Simulation summary

At the DFT (r2SCAN) level, an O atom (bonded to 2 In, 1 Ga and 1 Zn at 1.89 to 2.43 Å) in a-InGaZnO4 cooled at a rate of 3 × 10¹² K/s (quenched structure 2, no defects) (remark: such values missed their lab check; a learned potential made the glass) shows an oxygen-17 quadrupolar coupling C_Q of 2.80 MHz and a quadrupolar asymmetry of 0.67.